Calculated properties

LDA gives a 5-layer stack of BN in Ab Bc Ab Ca Ab stacking (bottom-up stacking notation, uppercase anions) (remark: not checked against measurements) a spacing between the facing atomic planes of layers 1 and 2 (from the bottom) of 3.227 Å, a spacing between the facing atomic planes of layers 2 and 3 (from the bottom) of 3.232 Å, a spacing between the facing atomic planes of layers 3 and 4 (from the bottom) of 3.229 Å and a spacing between the facing atomic planes of layers 4 and 5 (from the bottom) of 3.224 Å.

LDA predicts that a 4-layer WS2 van der Waals homostructure in AbA-CaC-AcA-CaC registry (bottom-up stacking notation, uppercase anions) (remark: not checked against measurements) has a spacing between the facing atomic planes of layers 1 and 2 (from the bottom) of 2.942 Å, a spacing between the facing atomic planes of layers 2 and 3 (from the bottom) of 2.950 Å and a spacing between the facing atomic planes of layers 3 and 4 (from the bottom) of 2.946 Å.